Simulation summary

IrCoGeSi (P21), +2% uniaxial strain along [001]; DFT (r2SCAN); mean atomic volume 13.0 A^3/atom
BiSbTe3, two-dimensional structure, biaxial in-plane strain ε = -3%; HSE06@PBE; computed smallest valence-to-conduction band gap at the same k-point 1.499 eV
GaAlO3 (Cm), +1% biaxial strain parallel to (001); DFT-PBEsol; electron band mass 0.31 m_0
full-Heusler Li2NaSb (Fm-3m); PET-OMAD-S+D3(BJ) (machine-learned potential) (remark: without LO-TO splitting); highest phonon wavenumber at q = 0 (without LO–TO splitting) 322 cm⁻¹
B2 MgLi (Pm-3m); DFT-PBEsol; ρ_calc 1.300 g cm⁻³; average nearest-neighbor distance ⟨dNN⟩ 2.959 Å; a-axis lattice constant 3.417 Å; avg. NN distance at the Li site (8 neighbors) 2.959 Å
In2GaAl2N5 (R3m); DFT-PBEsol; hole eff. mass (directional harmonic avg.) 0.437 m_0
CaMn2Ge2 (I4/mmm); DFT-PBE; total magnetic moment per atom 0.89 μB/atom
AgBi2 (Cmcm); RPBE; computed bandgap energy 0.00 eV [measured: AgBi2 (phase not stated): band gap 0 eV (a metal, no gap)]
Sb2STe2 (R3m), P = 6 GPa; PBE+D3(BJ); lowest ω_opt(Γ) (< 0 if imaginary) 64.73 cm⁻¹
Ge4SSeTe2 (Pm); LDA (VWN); computed smallest valence-to-conduction band gap at the same k-point 0.586 eV
cubic perovskite magnesium titanium trioxide; SCAN; lowest ω_opt(Γ) (< 0 if imaginary) -251.1 cm⁻¹
ε-indium(II) selenide; PBEsol+D3(BJ); Hill shear modulus 19.05 GPa; E_VRH 49.28 GPa; elastic stiffness constant C11 68.61 GPa; elastic stiffness constant C12 28.23 GPa; elastic stiffness constant C13 25.00 GPa
ordered In0.8Al0.2As (R3m); PET-OMAD-S+D3(BJ) (machine-learned potential); Hill shear modulus 26.50 GPa; E_VRH 69.54 GPa; elastic stiffness constant C11 102.5 GPa; elastic stiffness constant C12 43.33 GPa; elastic stiffness constant C13 38.04 GPa; elastic stiffness constant C33 111.5 GPa
CoPdSbAs (Pmm2); DFT-PBEsol (remark: doubtful: two programs disagree under PBEsol); DOS within ~0.2 eV of EF 0.589 states/eV per atom
Cd3BeSe2Te2 (P3m1); DFT-PBE; ρ_calc 5.375 g cm⁻³; average nearest-neighbor distance ⟨dNN⟩ 2.601 Å; a-axis lattice constant 4.334 Å; c-axis lattice parameter 14.42 Å; avg. NN distance at the Be site (4 neighbors) 2.564 Å
Fe2Ni5 (R-3m), -0.75% biaxial strain parallel to (11-20); DFT-PBEsol; mean atomic volume 10.5 A^3/atom